First-principles data

With r2SCAN, we obtain for interstitial N in 4H-SiC (P63mc) (4H polytype, charge -1) a Bader charge of C (one atom 1.4 Å from the defect's centre) of -1.65 e, a Bader charge of Si (one atom 1.6 Å from the defect's centre) of 2.81 e, a Bader charge of Si (one atom 1.9 Å from the defect's centre) of 2.74 e, a Bader charge of Si (one atom 2.2 Å from the defect's centre) of 2.77 e, a Bader charge of Si (one atom 2.3 Å from the defect's centre) of 2.75 e and a Bader charge of C (one atom 2.3 Å from the defect's centre) of -2.72 e.
With RPBE on r²SCAN geometries, we obtain for the (0001) I2 intrinsic stacking fault in Ru (P6_3/mmc) (εxx = εyy = −2%, with x and y in the plane) (remark: not checked against measurements) a fault energy of 521 mJ/m².
Calculations on yttrium and titanium co-doped monoclinic HfO2 (P21/c) on 6.25% and 3.12% of cation sites respectively, with 1.56% of O sites vacant for charge compensation (fully relaxed, single Hf29Y2TiO63 SQS) with r2SCAN (remark: not checked against measurements) yield a mean optical permittivity of 4.52.
Calculations on dissociation of adsorbed SiH2CH2CHCH2 into adsorbed SiHCH2CHCH2 and an adsorbed H atom on Ni-terminated δ-Ni2Si(100) (axes b < a < c) with r²SCAN+rVV10//rev-vdW-DF2 (remark: not checked against measurements) yield a reaction energy (each species adsorbed separately) of 0.47 eV.
Calculations on calcium- and germanium-codoped wurtzite GaN, with 8.33% and 8.33% of cation sites occupied, respectively (fully relaxed, single Ga40Ca4Ge4N48 SQS) with r²SCAN+rVV10 yield a volume per cation site of 23.47 Å³, a c/a ratio of 1.626 and a mean internal parameter u of 0.3774.
With scalar-relativistic LDA, we obtain for an isolated neutral Mg–Ta atom pair (lowest state found, E(AB) − E(A) − E(B)) (remark: not checked against measurements) an interaction energy (0.25 Å apart) of 8321.6 eV, an interaction energy (0.3 Å apart) of 5284.4 eV, an interaction energy (0.35 Å apart) of 3511.1 eV, an interaction energy (0.4 Å apart) of 2432.9 eV, an interaction energy (0.45 Å apart) of 1736.8 eV and an interaction energy (0.5 Å apart) of 1260.6 eV.
With PBEsol, we obtain for the open step edge parallel to [11-2] between (111) terraces of CoSi2 (fluorite structure, unreconstructed, terrace ending in a whole Si-Co-Si layer, one layer high, from the vicinal (375) surface with terraces 9.4 Å wide, second lowest-energy edge termination in PBEsol at midway chemical potentials, whose least coordinated atom is Si with 5 neighbours, stoichiometric, for the Si atom with 5 neighbours within 2.76 Å) an outward displacement from the bulk site (normal to the vicinal surface) of -0.09 Å and a mean change in its bond lengths from the bulk of -2.1 %.
With r²SCAN with a full core hole, we obtain for an O atom (of a hydroxyl; neighbours In at 2.15 Å (which has 5 O), In at 2.18 Å (6 O), In at 2.43 Å (7 O); H at 0.978 Å; 0.98 Å from the defect) at interstitial H (charge +1; as a hydroxyl; nearest metals In at 2.6 Å, In at 2.7 Å, In at 2.8 Å, Ga at 2.8 Å and Zn at 2.9 Å) in amorphous InGaZnO4 (cooled at 270 K/ps) (remark: such values missed their lab check; a learned potential made the glass; includes a lasting rearrangement of the glass) a shift of the onset of the O K-edge absorption (relative to the same atom without the defect) of 1.86 eV and a shift of the centroid of the O K-edge absorption (relative to the same atom without the defect) of 0.79 eV.